| formula | symmetry | theory | remark | result |
|---|---|---|---|---|
| MgZnSn2P3Sb | P1 | r2SCAN+SOC | - | hole effective mass (harmonic mean over directions) 0.176 m0 |
| SbAsN6 | R3 | GGA-PBEsol | - | hole effective mass (harmonic mean over directions) 0.449 m0; G_VRH 50.84 GPa; isotropic Young's modulus in the Voigt–Reuss–Hill (VRH) scheme 131.6 GPa; single-crystal elastic constant C11 129.2 GPa; single-crystal elastic constant C12 83.15 GPa |
| Sc3BiSe4Te2 | Cm | r2SCAN+rVV10 | doubtful | hole effective mass (harmonic mean over directions) 0.611 m0 |
| potassium palladium oxide K2PdO2 | Cmc2_1 | MS-B86bl | - | hole effective mass (harmonic mean over directions) 2.599 m0 |
| CaZnSiTe4 | I-4 | r2SCAN meta-GGA | - | hole effective mass (harmonic mean over directions) 0.836 m0; Γ-point frequency of the computational cell's topmost phonon branch 367.8 cm^-1 |
| MgZn2CdTe2Se2 | Pm | r2SCAN meta-GGA | - | hole effective mass (harmonic mean over directions) 0.280 m0; Γ-point frequency of the computational cell's topmost phonon branch 265.4 cm^-1 |
| MgZn2S2Se | P3m1 | WC | - | hole effective mass (harmonic mean over directions) 0.351 m0 |
| GaAl2B2As5 | Imm2 | GGA-PBEsol | doubtful: the gap is so narrow that the bands may be inverted | hole effective mass (harmonic mean over directions) 0.227 m0 |